First-principles data

We ran r2SCAN+rVV10 on the band of the B-O stretch of O bonded to B and Si (mixed with the symmetric B-O stretch of OH bonded to B; one mode per cell) at the reacting site before the step B-O-H* + Hf(NMe2)4 → B-O-Hf(NMe2)3* + HNMe2 (earlier: BCl3 binds at O-H and loses Cl as HCl, then H2O replaces the grafted group's Cl with OH, releasing HCl (twice)) on alpha-cristobalite SiO2 (101) surface carrying 4.9 × 10¹⁴ single silanols/cm² (simulation cell of 1.6 nm²) (remark: such values missed their lab check in r2SCAN+rVV10) and found that its harmonic frequency ω is 1428 cm-1 and its harmonic frequency of the deuterated isotopologue (D replacing H) is 1410 cm-1.